Computed values

Formula & Symmetry & Case & Theory & Remark & Result \\
\hline
CsCuZrSe3 & Cmcm, orthorhombic & substitutional bromine impurity at the selenium site (Br_Se) (6-fold site), 1/18 substitution & DD-r²SCANH & doubtful & calculated largest gap near EF 0.803 eV; calculated energy gap between occupied and unoccupied states 0.803 eV \\
IrAsTe & P2_13, cubic & (001) facet, 12.3 Å thick layer & GGA-PBEsol & - & E_vac − E_CBM 4.60 eV \\